At the DFT (r2SCAN) level, a neutral Pd-on-P antisite in ScPdP (Pnma) (24-atom cell) shows a calculated ε(lowest unoccupied) − ε(highest occupied) of 0.000 eV. At the DFT-LDA level, a neutral Fe-site vacancy in orthorhombic iron(III) vanadate (FeVO4) (Imma, #74) (24-atom cell) (remark: doubtful: the moment doesn't fit the electron count, so bands are partly filled on this k-mesh) shows a calculated ε(lowest unoccupied) − ε(highest occupied) of 0.000 eV. According to hybrid DFT (HSE06), Pb-site Se in macedonite (lead titanium oxide) (1 in 6) has a calculated ε(lowest unoccupied) − ε(highest occupied) of 1.816 eV. At the MS1 level, Si-site vanadium (site 5 of 5) in triclinic CaO5Si2 (1 in 8) shows a calculated ε(lowest unoccupied) − ε(highest occupied) of 1.242 eV.